Simulation summary

compound, symmetry, case, theory, remark, result
Al(CH3)2Cl adsorbate on the Al/Ir-terminated IrAl(110) facet, -, -, RPBE//rev-vdW-DF2, the same calculation in rev-vdW-DF2 missed its lab check on binding energies, harmonic free energy of adsorption at 10 Pa (200 °C) 0.57 eV; harmonic free energy of adsorption at 10 Pa (300 °C) 0.86 eV; harmonic free energy of adsorption at 10 Pa (400 °C) 1.14 eV
OH-terminated amorphous Al2O3 (7.2 OH nm⁻²), -, "reaction [C4H10O3P]* + Mo(CO)6 → [C4H10O3P]Mo(CO)5* + CO at a full inhibitor layer of butylphosphonic acid (bound by BuPO3H2 + OH* → PC4H10O3* + H2O; 5.4 per nm²), less one molecule per cell,, 1.11 nm² cell, gas at 10 Pa", transition-state theory on HSE06-D3(BJ)//r2SCAN+rVV10, not checked against measurements; no saddle was found; one patch of a glass that a learned potential made; the products lie above the transition state; the reference layer relaxed to a lower form; the slab has a lower form; with estimated vibrations, log10 of the reaction probability per collision (250 °C) -16.5
one added water molecule (whole or as two hydroxyls) in amorphous In-Ga oxide (In:Ga = 1:1), -, "at a site beside a void where it rests at charge 0 as two hydroxyls, with O bonded to Ga at 1.87 Å, In at 2.08 Å, and O bonded to Ga at 2.03 Å, In at 2.17 Å", HSE06 (relaxed in HSE06), "a learned potential made the glass; not checked against measurements, and a related check on crystals missed; one site in one model", energy as two hydroxyls less that as the whole molecule -0.30 eV
zinc-blende InP, -, "native P interstitial (P_i), in its lowest form at each charge", DFT (r2SCAN), -, "relaxation volume (charge -1, Fermi level at the valence band top) 23.8 Å³; relaxation volume (charge -1, Fermi level at the conduction band bottom) 10.1 Å³; slope of the formation energy with tensile biaxial strain in the (001) plane (charge -1, Fermi level at the valence band top, minimum over orientations) -159 meV/%; slope of the formation energy with tensile biaxial strain in the (001) plane (charge -1, Fermi level at the valence band top, maximum over orientations) -24 meV/%; slope of the formation energy with tensile strain under uniaxial stress along [110] (charge -1, Fermi level at the valence band top, minimum over orientations) -79 meV/%; slope of the formation energy with tensile strain under uniaxial stress along [110] (charge -1, Fermi level at the valence band top, maximum over orientations) -12 meV/%"
diamond cubic Si, -, "substitutional Cd impurity (CdSi), charge +1, spin 3/2, about Td symmetry, nucleus: Si with 4 Si at 2.33 to 2.36 Å, 3.89 Å from the atom with the most spin, mean of 12 alike", r2SCAN on HSE06 geometries, the isotropic part lacks core polarization, isotropic ²⁹Si hyperfine coupling a -0.84 MHz; axial ²⁹Si hyperfine coupling b (A∥ = a + 2b) -1.12 MHz
"hydroxylated monoclinic ZrO2(-111), with 4.5 bridging OH per nm²", -, "surface O atom (bonded to H and 3 Zr; 1.0 Å below the adsorbate-free surface's top heavy atom) beside reacted NF3 (split into NO (with O from the slab, with no bond to the surface) and 3 × F (on Zr)), coverage 0.75 per nm²", r2SCAN ΔSCF on r2SCAN+rVV10 geometries, "its lab check passed, but had no case like this; other products may be lower", "core-level O 1s binding energy (from the vacuum level of the adsorbate-free surface, calibrated to one measured line) 536.35 eV; core-level O 1s binding-energy shift (relative to the substrate's own line) 1.69 eV; initial-state part of the O 1s shift (relative to the substrate's own line) 0.69 eV; final-state (screening) part of the O 1s shift (relative to the substrate's own line) 1.00 eV"
[Sn(H2O)5]²⁺ + C2H8N2 = [Sn(C2H8N2)(H2O)2]²⁺ + 3 H2O (aqueous), -, "ligand, in any protonation state: ethylenediamine", PBE0-D3(BJ)/SMD//B3LYP-D4 with 12 explicit outer waters, the same calculation in ωB97M-V/SMD missed its lab check; the method's mean absolute error on like measurements is 2.2 log units; a structure keeps a stray imaginary mode, log10 of the binding constant at 25 °C 7.0
CSi, No. 186, "4H polytype, in hydrostatic tension", DFT (r2SCAN), -, stiffness of the softest long-wavelength acoustic wave (at 12% mean linear strain) 94.3 GPa
the gas-phase abstraction RuOF4 + SiCl3 → RuOF3 + SiCl3F, -, -, ωB97X-D3(BJ), -, Ru-F distance (reacting bond in the first reactant) 1.83 Å; Ru-F Mayer bond order (reacting bond in the first reactant) 0.83; Hirshfeld charge on the Ru in the first reactant 1.00 e
gas-phase reaction GeH4 + H2S → GeH3(SH) + H2, -, -, ωB97M-V//PBE0-D3(BJ), not checked against measurements, reaction enthalpy at 298 K -21.9 kJ/mol; Gibbs energy of reaction at 298 K and 1 bar -20 kJ/mol; Gibbs energy of reaction at 500 K and 1 bar -20 kJ/mol; Gibbs energy of reaction at 700 K and 1 bar -21 kJ/mol
gaseous tris(tert-butoxo)bismuth (Bi(OtBu)3), -, "C atom (bonded to 3 H and C; one of 9 alike), isolated molecule", r2SCAN on r2SCAN+rVV10 geometries, -, "Bader charge of C (ground state) 0.05 e; Bader charge of C (with the core hole, counting its charge) -1.11 e; range of the initial-state C 1s shifts over the like atoms (highest less lowest) 0.66 eV"
Si2H6* → SiH3SiH2* + H* on Co/Si-terminated CoSi(100), -, -, rev-vdW-DF2, "this method missed its lab check; the barrier may be too low, as DFT didn't follow the whole path; it probably has a faster way to split", activation barrier from the adsorbed reactant 0.20 eV; energy of the transition state relative to the gas-phase reactant -2.06 eV